Ca2Rh2Mg [Immm, #71] by r²SCAN → E_form -0.42 eV/atom
PbGe2 [P-3m1, #164] by HSE06 (remark: doubtful: it includes the strain energy of another functional's geometry) → E_form 0.21 eV/atom
HgIn2Te2Se2 [P2, #3] by r2SCAN+D3(BJ) → E_form -0.47 eV/atom
In3Al2AsSb4 [R3m, #160] by PBEsol → E_form -0.11 eV/atom
fluorite-type tin dioxide by PBEsol+D3(BJ) (remark: doubtful: it includes the strain energy of another functional's geometry) → E_form -1.64 eV/atom; vs experiment: SnO2 (rutile, P42/mnm): formation enthalpy -138.8 kcal/mol
Li2CdGeBr6 [R3, #146] by optB88-vdW → E_form -1.35 eV/atom
Mg4ZnCu3 [P4/mmm, #123] by MS0 (remark: doubtful: it includes the strain energy of another functional's geometry) → E_form -0.11 eV/atom
Nb6IrRh [Pm-3, #200] by SCAN (remark: doubtful: it includes the strain energy of another functional's geometry) → E_form -0.45 eV/atom
ZrSnBr8 [P2, #3] by r2SCAN+D3(BJ)-ATM → E_form -1.37 eV/atom
CdHg3Se2Te2 [Cmm2, #35] by PET-OMAD-S (machine-learned potential) → E_form -0.23 eV/atom
Zn4Ag3 [I4/mmm, #139] by PET-OMat-S (machine-learned potential) → E_form -0.04 eV/atom
IrAlS [Pmn21, #31] by r²SCAN → E_form -0.62 eV/atom
WSnS2Se2 [R3m, #160] by rev-vdW-DF2 (remark: doubtful: it includes the strain energy of another functional's geometry) → E_form -0.33 eV/atom
Nb10GaGe [C2/m, #12] by r²SCAN → E_form -0.17 eV/atom
Al5N2Sb3 [Imm2, #44] by HSE06 (remark: doubtful: it includes the strain energy of another functional's geometry) → E_form -0.38 eV/atom
YSO [Cmce] by HSE06 → E_form -2.80 eV/atom
Pd3HfSe5 [R3] by HSE06 → E_form -0.48 eV/atom
Sr2CuIn3 [Cm, #8] by r²SCAN → E_form -0.45 eV/atom
Mg4ZnS4Te [Imm2, #44] by r²SCAN → E_form -1.37 eV/atom
CuIn2AsTe2 [I-4m2, #119] by r²SCAN → E_form -0.37 eV/atom
Y2SiSe [P4/mmm, #123] by MS2 (remark: doubtful: it includes the strain energy of another functional's geometry) → E_form -1.40 eV/atom
BiAlO3 [Amm2, #38] by PBEsol → E_form -2.15 eV/atom
AcAg2BS4 [I222, #23] by rSCAN (remark: doubtful: it includes the strain energy of another functional's geometry) → E_form -1.03 eV/atom
Sr2Zn3 [P-3m1, #164] by PBEsol → E_form -0.16 eV/atom